According to GGA-PBEsol, Li2MnNb3O8 (space group R3m) has a V/N of 11 Å³/atom.